r2SCAN meta-GGA gives interstitial O near the interface of amorphous ZrO2 on amorphous Al2O3 (0.9 Å into the amorphous Al2O3 from interface 1, bonded to 2 Al + 1 Zr at charge +2, bonded to 3 Al at charge -2) (remark: one site in one model; a metastable level in HSE06; the defect moves or rebonds away from this site; its depth differs with its charge; the same calculation in HSE06 missed its lab check) a (0/-1) charge transition level above the a-ZrO<sub>2</sub> VBM of 2.05 eV.